First-principles data

## electron-impact ion-pair formation from gas-phase CuCl(C$_{2}$H$_{4}$) producing CuCl⁻ and C$_{2}$H$_{4}$⁺
CCSD(T)//ωB97X-D3(BJ) results
remark: not checked against measurements
thermochemical threshold at 0 K: 10.94 eV

## process W(O)H$_{2}$(g) + e⁻ → W(O)H(g) + H⁺(g) + 2e⁻
B2GP-PLYP-D3(BJ)//ωB97X-D3(BJ) results
remark: not checked against measurements
thermochemical threshold at 0 K: 16.87 eV